Simulation summary

LAK on r²SCAN geometries run on a-In-Zn-O (cation ratio In:Zn = 5:1), O atom (bonded to 4 In; 2.86 Å from the defect) at an O vacancy holding two H (charge 0; as two H on metals; the missing O was bonded to 2 In and 1 Zn; nearest metals Zn at 2.0 Å, In at 2.2 Å, In at 2.5 Å, Zn at 2.7 Å and In at 3.5 Å) (remark: such values missed their lab check; a learned potential made the glass; includes a lasting rearrangement of the glass) finished: ¹⁷O NMR quadrupolar coupling parameter C_Q = 4.30 MHz
r²SCAN run on a-In-Ga-O (cation ratio In:Ga = 1:1), O atom (bonded to 3 In and 1 Ga at 1.88 to 2.36 Å) (the higher in coupling of 2 such), defect-free, quenched sample 7 (remark: such values missed their lab check; a learned potential made the glass) finished: ¹⁷O NMR quadrupolar coupling parameter C_Q = 3.91 MHz, electric-field-gradient (EFG) asymmetry η = 0.68
HSE06 on r²SCAN geometries run on a-In-Ga-O (cation ratio In:Ga = 1:2), O atom (bonded to 1 In and 2 Ga; to 2 In and 1 Ga without the defect; 1.58 Å from the defect) at an O vacancy (charge +2; the missing O was bonded to 1 In and 3 Ga; nearest metals Ga at 1.8 Å, Ga at 2.3 Å, In at 2.8 Å, Ga at 3.2 Å and Ga at 3.5 Å) (remark: such values missed their lab check; a learned potential made the glass) finished: ¹⁷O NMR quadrupolar coupling parameter C_Q = 6.67 MHz
r²SCAN run on a-Ga-Zn-O (cation ratio Ga:Zn = 1:1), O atom (bonded to 2 Ga and 1 Zn; 3.99 Å from the defect) at interstitial H (charge -1; as H on metal; nearest metals Zn at 1.6 Å, Zn at 1.6 Å, Ga at 2.7 Å, Ga at 3.0 Å and Ga at 3.4 Å) (remark: such values missed their lab check; a learned potential made the glass; usually not the lowest form at this charge; includes a lasting rearrangement of the glass) finished: ¹⁷O NMR quadrupolar coupling parameter C_Q = 5.18 MHz, electric-field-gradient (EFG) asymmetry η = 0.19
LAK on r²SCAN geometries run on amorphous InGaZnO_x (In/Ga/Zn molar ratio 1/4/1), O atom (bonded to 3 Ga; 3.40 Å from the defect) at an O vacancy (charge 0; the missing O was bonded to 1 In and 2 Ga; nearest metals Ga at 1.8 Å, In at 1.8 Å, Ga at 2.6 Å, Ga at 3.3 Å and Ga at 3.3 Å) (remark: such values missed their lab check; a learned potential made the glass) finished: ¹⁷O NMR quadrupolar coupling parameter C_Q = 3.86 MHz
r²SCAN run on amorphous Ga-Zn oxide (Ga:Zn = 1:5), O atom (bonded to 1 Ga and 2 Zn at 1.82 to 1.90 Å), defect-free, quenched sample 6 (remark: such values missed their lab check; a learned potential made the glass) finished: ¹⁷O NMR quadrupolar coupling parameter C_Q = 4.14 MHz, electric-field-gradient (EFG) asymmetry η = 0.53
r²SCAN run on a-In-Ga-O (cation ratio In:Ga = 2:1), O atom (bonded to 3 In; 2.93 Å from the defect) at an O vacancy (charge 0; the missing O was bonded to 2 In and 1 Ga; nearest metals Ga at 1.6 Å, In at 2.0 Å, In at 2.6 Å, In at 3.1 Å and In at 3.4 Å) (remark: such values missed their lab check; a learned potential made the glass) finished: ¹⁷O NMR quadrupolar coupling parameter C_Q = 3.80 MHz, electric-field-gradient (EFG) asymmetry η = 0.18
r²SCAN run on amorphous Ga-Zn oxide (Ga:Zn = 1:2), O atom (bonded to 2 Ga and 1 Zn; 2.62 Å from the defect) at interstitial H (charge -1; as H on metal; nearest metals Zn at 1.7 Å, Ga at 1.7 Å, Ga at 2.7 Å, Zn at 2.8 Å and Zn at 3.1 Å) (remark: such values missed their lab check; a learned potential made the glass; usually not the lowest form at this charge) finished: ¹⁷O NMR quadrupolar coupling parameter C_Q = 5.74 MHz, electric-field-gradient (EFG) asymmetry η = 0.57
r²SCAN run on amorphous In-Ga-Zn oxide (In:Ga:Zn = 4:1:1), O atom (bonded to 3 In at 2.07 to 2.14 Å), defect-free, quenched sample 7 (remark: such values missed their lab check; a learned potential made the glass) finished: ¹⁷O NMR quadrupolar coupling parameter C_Q = 4.12 MHz, electric-field-gradient (EFG) asymmetry η = 0.68
r²SCAN run on amorphous InGaZnO_x (In/Ga/Zn molar ratio 2/3/1), O atom (bonded to 2 In and 1 Ga at 1.93 to 2.08 Å), defect-free, quenched sample 8 (remark: such values missed their lab check; a learned potential made the glass) finished: ¹⁷O NMR quadrupolar coupling parameter C_Q = -4.97 MHz, electric-field-gradient (EFG) asymmetry η = 0.82
LAK on r²SCAN geometries run on a-In-Zn-O (cation ratio In:Zn = 1:5), O atom (bonded to 1 In and 2 Zn; to 1 In and 3 Zn without the defect; 2.26 Å from the defect) at an O vacancy holding one H (charge +1; as H on metal; the missing O was bonded to 1 In and 3 Zn; nearest metals Zn at 2.1 Å, Zn at 2.2 Å, Zn at 2.4 Å, In at 2.4 Å and Zn at 3.1 Å) (remark: such values missed their lab check; a learned potential made the glass) finished: ¹⁷O NMR quadrupolar coupling parameter C_Q = -3.53 MHz
r²SCAN run on amorphous InGaZnO_x (In/Ga/Zn molar ratio 1/3/2), O atom (bonded to 1 In, 2 Ga and 1 Zn at 1.96 to 2.16 Å), defect-free, quenched sample 8 (remark: such values missed their lab check; a learned potential made the glass) finished: ¹⁷O NMR quadrupolar coupling parameter C_Q = -3.05 MHz, electric-field-gradient (EFG) asymmetry η = 0.70
r²SCAN run on am-Ga2O3, O atom (bonded to 3 Ga; 2.87 Å from the defect) at an O vacancy with one H 3.0 Å away (charge -1; as H on metal; the missing O was bonded to 3 Ga; the metals nearest to the vacant site are Ga at 1.5 Å, Ga at 1.8 Å, Ga at 2.3 Å, Ga at 3.2 Å and Ga at 3.5 Å) (remark: such values missed their lab check; a learned potential made the glass; metals trap two of the electrons) finished: ¹⁷O NMR quadrupolar coupling parameter C_Q = 4.24 MHz, electric-field-gradient (EFG) asymmetry η = 0.54
r²SCAN run on amorphous In-Ga-Zn oxide (In:Ga:Zn = 1:2:1), O atom (bonded to 3 In and 1 Ga at 1.86 to 2.29 Å), defect-free, quenched sample 8 (remark: such values missed their lab check; a learned potential made the glass) finished: ¹⁷O NMR quadrupolar coupling parameter C_Q = 1.71 MHz, electric-field-gradient (EFG) asymmetry η = 0.14
HSE06 on r²SCAN geometries run on a-In-Ga-O (cation ratio In:Ga = 3:1), O atom (bonded to 3 In at 2.07 to 2.14 Å), defect-free, quenched sample 8 (remark: such values missed their lab check; a learned potential made the glass) finished: ¹⁷O NMR quadrupolar coupling parameter C_Q = 4.27 MHz
HSE06 on r²SCAN geometries run on a-In-Zn-O (cation ratio In:Zn = 2:1), O atom (bonded to 4 In; 3.78 Å from the defect) (the lower in coupling of 2 such) at interstitial H (charge -1; as a hydroxyl; nearest metals In at 2.4 Å, In at 2.7 Å, In at 2.7 Å, In at 2.8 Å and Zn at 2.8 Å) (remark: such values missed their lab check; a learned potential made the glass; the structure isn't a minimum in HSE06; it may ionize in a larger cell; metals trap two of the electrons, and in HSE06 such forms are almost never as stable as charge +1) finished: ¹⁷O NMR quadrupolar coupling parameter C_Q = -1.61 MHz
HSE06 on r²SCAN geometries run on a-Ga-Zn-O (cation ratio Ga:Zn = 5:1), O atom (bonded to 2 Ga and 1 Zn; 2.01 Å from the defect) at interstitial H (charge -1; as a hydroxyl; nearest metals Ga at 2.5 Å, Ga at 2.8 Å, Ga at 2.8 Å, Ga at 2.8 Å and Zn at 3.2 Å) (remark: such values missed their lab check; a learned potential made the glass; metals trap two of the electrons) finished: ¹⁷O NMR quadrupolar coupling parameter C_Q = 3.28 MHz
LAK on r²SCAN geometries run on a-In-Zn-O (cation ratio In:Zn = 1:2), O atom (bonded to 4 Zn; 3.46 Å from the defect) at an O vacancy (charge 0; the missing O was bonded to 2 In and 2 Zn; nearest metals In at 1.7 Å, Zn at 2.1 Å, Zn at 2.4 Å, In at 2.6 Å and Zn at 3.2 Å) (remark: such values missed their lab check; a learned potential made the glass; it may ionize in a larger cell) finished: ¹⁷O NMR quadrupolar coupling parameter C_Q = -3.12 MHz
r²SCAN run on amorphous InGaZnO_x (In/Ga/Zn molar ratio 1/1/4), O atom (bonded to 1 In and 4 Zn; to 1 In and 3 Zn without the defect; 2.95 Å from the defect) at interstitial H (charge +1; as a hydroxyl; nearest metals Zn at 2.4 Å, In at 2.5 Å, Zn at 2.5 Å, In at 2.6 Å and Zn at 2.7 Å) (remark: such values missed their lab check; a learned potential made the glass; includes a lasting rearrangement of the glass) finished: ¹⁷O NMR quadrupolar coupling parameter C_Q = 2.36 MHz, electric-field-gradient (EFG) asymmetry η = 0.29
r²SCAN run on amorphous InGaZnO_x (In/Ga/Zn molar ratio 2/1/3), O atom (bonded to 2 In and 2 Zn at 1.97 to 2.29 Å), defect-free, quenched sample 4 (remark: such values missed their lab check; a learned potential made the glass) finished: ¹⁷O NMR quadrupolar coupling parameter C_Q = 3.09 MHz, electric-field-gradient (EFG) asymmetry η = 0.24
LAK on r²SCAN geometries run on amorphous InGaZnO_x (In/Ga/Zn molar ratio 4/2/3), O atom (bonded to 2 In and 1 Zn; 3.43 Å from the defect) at an O vacancy holding two H (charge 0; as two H on metals; the missing O was bonded to 1 In, 1 Ga and 2 Zn; nearest metals Ga at 1.6 Å, Zn at 1.9 Å, In at 2.5 Å, Zn at 2.7 Å and Zn at 3.4 Å) (remark: such values missed their lab check; a learned potential made the glass) finished: ¹⁷O NMR quadrupolar coupling parameter C_Q = 4.90 MHz
r²SCAN run on a-Ga-Zn-O (cation ratio Ga:Zn = 2:1), O atom (bonded to 3 Ga; to 3 Ga and 1 Zn without the defect; 2.67 Å from the defect) at an O vacancy (charge +2; the missing O was bonded to 3 Ga; nearest metals Ga at 2.1 Å, Ga at 2.1 Å, Ga at 2.6 Å, Ga at 2.8 Å and Zn at 2.9 Å) (remark: such values missed their lab check; a learned potential made the glass) finished: ¹⁷O NMR quadrupolar coupling parameter C_Q = 6.29 MHz, electric-field-gradient (EFG) asymmetry η = 0.28
HSE06 on r²SCAN geometries run on a-In-Zn-O (cation ratio In:Zn = 1:3), O atom (bonded to 3 In and 1 Zn; 2.75 Å from the defect) at an O vacancy holding one H (charge +1; as H on metal; the missing O was bonded to 1 In and 3 Zn; nearest metals Zn at 1.8 Å, Zn at 2.0 Å, In at 2.4 Å, Zn at 2.5 Å and Zn at 3.0 Å) (remark: such values missed their lab check; a learned potential made the glass) finished: ¹⁷O NMR quadrupolar coupling parameter C_Q = -2.74 MHz
r²SCAN run on amorphous InGaZnO_x (In/Ga/Zn molar ratio 3/2/1), O atom (bonded to 2 In and 2 Zn at 1.93 to 2.29 Å) (the higher in coupling of 2 such), defect-free, quenched sample 7 (remark: such values missed their lab check; a learned potential made the glass) finished: ¹⁷O NMR quadrupolar coupling parameter C_Q = 2.34 MHz, electric-field-gradient (EFG) asymmetry η = 0.85
r²SCAN run on amorphous In-Ga-Zn oxide (In:Ga:Zn = 10:1:1), O atom (bonded to 2 In and 1 Ga at 1.83 to 2.19 Å), defect-free, quenched sample 7 (remark: such values missed their lab check; a learned potential made the glass) finished: ¹⁷O NMR quadrupolar coupling parameter C_Q = 5.13 MHz, electric-field-gradient (EFG) asymmetry η = 0.69
HSE06 on r²SCAN geometries run on amorphous InGaZnO_x (In/Ga/Zn molar ratio 1/3/6), O atom (bonded to 1 In, 1 Ga and 1 Zn; 2.32 Å from the defect) at interstitial H (charge -1; as H on metal; nearest metals Zn at 1.7 Å, Zn at 1.7 Å, Ga at 2.9 Å, Zn at 3.1 Å and Ga at 3.4 Å) (remark: such values missed their lab check; a learned potential made the glass; usually not the lowest form at this charge) finished: ¹⁷O NMR quadrupolar coupling parameter C_Q = 5.78 MHz
r²SCAN run on amorphous In-Ga-Zn oxide (In:Ga:Zn = 1:1:2), O atom (bonded to 2 In and 2 Zn; 2.86 Å from the defect) at an O vacancy (charge 0; the missing O was bonded to 2 In, 1 Ga and 1 Zn; nearest metals Ga at 1.6 Å, In at 1.9 Å, Zn at 2.3 Å, In at 2.7 Å and Ga at 3.0 Å) (remark: such values missed their lab check; a learned potential made the glass; includes a lasting rearrangement of the glass) finished: ¹⁷O NMR quadrupolar coupling parameter C_Q = 1.83 MHz, electric-field-gradient (EFG) asymmetry η = 0.23
r²SCAN run on amorphous In-Ga oxide (In:Ga = 1:5), O atom (bonded to 1 In and 2 Ga at 1.82 to 2.13 Å) (the 3rd highest in coupling of 3 such), defect-free, quenched sample 8 (remark: such values missed their lab check; a learned potential made the glass) finished: ¹⁷O NMR quadrupolar coupling parameter C_Q = -5.11 MHz, electric-field-gradient (EFG) asymmetry η = 0.86